* TaTi<sub>3</sub>Se<sub>8</sub> (tantalum titanium selenide) (space group P-3m1, no. 164), neutral V<sub>Ti</sub> center (site 2 of 2), 36-site supercell: PBE+D3(BJ) density of states within about 0.4 eV of the Fermi energy 0.506 states/eV per atom